First-principles data

Within HISS, nickel incorporated on the titanium sublattice in anatase (TiO₂) (total spin moment of 1 μB in the +1 charge state and 0 μB in the 0 charge state) (remark: the same atoms are lower as another defect; a lower electronic state was found; such values missed their lab check) is found to have a photon energy of vertical emission on electron capture at charge +1, if radiative of 1.59 eV. Within DFT-HSE06, phosphorus incorporated on the nitrogen sublattice paired with lithium incorporated on the gallium sublattice in GaN (-1 charge state, S = 1/2, near-C3v symmetry) is found to have a net spin magnetization summed over all Ga sites of 0.06 electrons, a net spin magnetization summed over all Li sites of 0.04 electrons, a net spin magnetization summed over all N sites of 0.38 electrons and a net spin magnetization summed over all P sites of 0.52 electrons. An O atom (bonded to 1 In and 3 Zn; 3.97 Å from the defect) at interstitial H (charge +1; as a hydroxyl; nearest metals Zn at 2.4 Å, Ga at 2.6 Å, Zn at 2.6 Å, Zn at 2.7 Å and In at 2.8 Å) in a-In–Ga–Zn–O with cation ratio In:Ga:Zn = 5:1:6 was studied in DFT-r2SCAN (remark: such values missed their lab check; a learned potential made the glass), where its electric quadrupole coupling constant C_Q of the O-17 nucleus equals -2.24 MHz and its EFG tensor asymmetry equals 0.87. A Cl atom (bonded to Zr, and to 2 Hf of the surface) of intact adsorbed ZrCl4 on amorphous HfO₂ with a surface fluorine density of 6.7 nm⁻² (coverage = 0.84/nm2) was studied in PBEsol ΔSCF on r2SCAN+rVV10 geometries (remark: its lab check passed, but had no case like this; one small patch, and a learned potential made the glass; the surface is metastable, as it has a lower form; a bond of the surface opens), where its binding energy E_b of the chlorine 2p3/2 level with respect to the vacuum level of the surface without adsorbates (calibrated to one measured line) equals 204.97 eV.